Computed values

In2PAs (P-4m2), +4.5% shear strain between [001] and [100] / PBEsol (remark: without LO-TO splitting) / highest-frequency Γ mode without LO–TO splitting 299 cm^-1
CoMnV2O7 (C2) / LDA / volume 10.8 A^3/atom
33R-SiC (R3m, rhombohedral) / PBEsol / formation enthalpy -0.28 eV/atom [experimental value: SiC (phase not stated): formation enthalpy = -65.3 kJ/mol (298 K)]
trigonal ordered Sn0.25Si0.75O2 (P3, trigonal) / CHGNet 0.3.0 (machine-learned potential) / volume 18.1 A^3/atom
rhombohedral ordered Ge0.7Si0.3 (R3m, rhombohedral), [11-20] axis strained uniaxially by -1% / PBEsol / volume 21.7 A^3/atom
tetragonal LiMg6GaO8 (P4/mmm, tetragonal), [110] axis strained uniaxially by -1% / PBE / a-axis lattice constant 4.212 Å / c 8.519 Å / density ρ 3.851 g/cc / average nearest-neighbor distance 2.043 Å / shortest O nearest-neighbour distance 1.931 Å / longest O bond length in the first coordination shell 2.328 Å
orthorhombic Ba3Ti2O7 (Fmm2, orthorhombic) / rigid-ion Morse (force field) (remark: doubtful) / volume 14.3 A^3/atom
monoclinic TiMoN2O2 (C2/m, monoclinic) / PBE / computed Eg (direct) 1.519 eV
trigonal Li2BaMgAsPO8 (P3, trigonal) / revPBE+D3(BJ) / computed Eg (direct) 4.648 eV
rhombohedral Tl2Mn3BiO8 (R-3m, rhombohedral) / r2SCAN / net magnetization 0.00 μB per atom
tetragonal GdCuSb2 (P4/nmm, tetragonal), (100) in-plane biaxial strain of -0.5% / PBE / c 9.898 Å / density ρ 8.300 g/cc / average nearest-neighbor distance 2.899 Å / shortest Gd nearest-neighbour distance 3.190 Å / longest Gd bond length in the first coordination shell 3.303 Å / out-of-plane strain ε⊥ for the (100) orientation 0.439 %
rhombohedral Li4AuCuSb2 (R3m, rhombohedral), (0001) in-plane biaxial strain of +1% / PET-OMat-S (machine-learned potential) / volume 17.2 A^3/atom
hexagonal Li4InGe (P-6m2, hexagonal) / PBE / DOS near EF (about ±0.2 eV) 0.323 states/eV per atom
orthorhombic GaAlPBi (Pmm2, orthorhombic) / PBE / bulk modulus K 53 GPa
cubic AuCuIn (F-43m, cubic) / PET-OMAD-S (machine-learned potential) / elastic stiffness c11 85.53 GPa / elastic stiffness c12 95.62 GPa / elastic stiffness c44 -5.22 GPa
La3Mn3Al2C2 (P-4m2) / MACE-MPA-0 (machine-learned potential) (remark: doubtful: it relaxed to a cell whose proportions differ from the given one's by over 8%; without LO-TO splitting) / highest-frequency Γ mode without LO–TO splitting 584 cm^-1